Q: What does r²SCAN give for hafnium incorporated on the bismuth sublattice (Hf<sub>Bi</sub>) in tetragonal zircon BiVO<sub>4</sub> (No. 141) (site fraction 1/6)?
A: The cell parameter a is 7.200 angstrom, the cell parameter along the c axis is 6.404 angstrom, the mean dopant-site bond length (CN = 8) is 2.253 angstrom and the ΔV/V (per-atom volumes) is -3.362 %.

Task: estimate the r²SCAN result for a (10-10) film of Mg6La2Ge3 (about 7 Å thick (on the ordered crystal's own axes), with Pb for the outermost Ge).
Answer: N(E) within ~0.2 eV of E<sub>F</sub> 0.533 states/eV per atom